{"formula": "AsCl3", "sg": "R-3", "case": "at 2 GPa", "xc": "evGW0@PBEsol", "theoretical lowest direct band-gap energy E_dir [eV]": 5.840}